DFT results

Within DD-RSH-CAM, Fe at an interstitial site in CuAu-ordered Ga0.5Al0.5As (ordered alloy) (remark: a lower state may be missing; this method missed its lab check) is found to have a maximum stable charge state, q_max of 2 e and a lowest stable defect charge state of 0.00 e. A Si dopant on a Bi site in orthorhombic strontium bismuth tantalate [Cmc2_1] was studied in DD-RSH-CAM (remark: this method missed its lab check), where its maximum stable charge state, q_max equals 1 e and its lowest stable defect charge state equals 0.00 e. Within r²SCAN+rVV10 with HSE06 band edges, interstitial Pt in 3R-MoS2 [R3m] (remark: a lower state may be missing; a further charge may be stable; a charge may not be stable) is found to have a maximum stable charge state, q_max of 1 e and a lowest stable defect charge state of 0.00 e. Within HSE06 hybrid DFT, a vanadium dopant on a Hf site in CdI2-type hafnium disulfide (remark: this method missed its lab check) is found to have a maximum stable charge state, q_max of 0.00 e. Within DD-RSH-CAM, a Zn dopant on a Sb site in stibnite antimony sulfide (4c Wyckoff site, 6 S neighbors, mean distance 2.84 Å) (remark: this method missed its lab check) is found to have a maximum stable charge state, q_max of 1 e and a lowest stable defect charge state of -1 e. Within DD-RSH-CAM, a Pb dopant on an Al site in ordered In0.5Al0.5P [P-4m2] (remark: this method missed its lab check) is found to have a maximum stable charge state, q_max of 1 e and a lowest stable defect charge state of -1 e. Within DD-RSH-CAM, a Ti dopant on a Ge site in ordered GeSe0.75S0.25 [P-1] (ordered alloy, 2i site coordinated by 1 S and 2 Se, mean distance 2.53 Å) (remark: this method missed its lab check) is found to have a maximum stable charge state, q_max of 1 e and a lowest stable defect charge state of 0.00 e. Li at an interstitial site in hexagonal cadmium selenide was studied in r²SCAN+rVV10 with HSE06 band edges (remark: a lower state may be missing), where its maximum stable charge state, q_max equals 1 e and its lowest stable defect charge state equals 0.00 e. Within HSE06 hybrid DFT, interstitial Co in ferroelectric LiTaO3 [R3c] (remark: a lower state may be missing; a further charge may be stable; this method missed its lab check) is found to have a maximum stable charge state, q_max of 4 e and a lowest stable defect charge state of 0.00 e. Within HSE06 hybrid DFT, Fe at an interstitial site in ordered In0.75Al0.25As [P-43m] (ordered alloy) (remark: a lower state may be missing; a further charge may be stable; this method missed its lab check) is found to have a maximum stable charge state, q_max of 2 e and a lowest stable defect charge state of 0.00 e. Within r²SCAN with HSE06 band edges, a Se dopant on a P site in ordered In0.25Al0.75P [P-43m] (ordered alloy) (remark: a further charge may be stable; this method missed its lab check) is found to have a maximum stable charge state, q_max of 1 e and a lowest stable defect charge state of 0.00 e. Ta on Ti's site in rhombohedral BaTiO3 [R3m] was studied in DD-RSH-CAM (remark: a further charge may be stable; this method missed its lab check), where its maximum stable charge state, q_max equals 1 e and its lowest stable defect charge state equals 0.00 e.